Calculated properties

Formula, Case, Method, Mean length of the S-Ir bonds to the surface [Å], Mean Bader charge of a molecule's largest adsorbed fragment [e], Change in the cell's dipole moment from the uninhibited surface (positive if its positive end points outward) [e Å]
bare Ir(111), "full inhibitor layer of butanethiol (bound by BuSH → C4H9S* + ½ H2), 1.59 nm² cell, 5.7 molecules per nm²", r2SCAN+rVV10, 2.39, -0.16, 2.10